First-principles data

| compound | symmetry | functional | result |
|---|---|---|---|
| calcium manganese oxide CaMn3O6 | No. 146 | r²SCAN | ΔHf -2.33 eV atom⁻¹ |
| ordered K0.4Na0.6H | No. 12 | r²SCAN | lowest zone-centre optic mode frequency (negative when imaginary) 83.96 cm⁻¹; ⟨ε∞⟩ 2.742; orientationally averaged refractive index in the long-wavelength limit 1.656 |
| NaZnSeH | No. 166 | rev-vdW-DF2 | average electron effective mass 0.17 m_0 |
| intermetallic Ti2Ru | No. 63 | OFR2 | ΔHf -0.54 eV atom⁻¹ |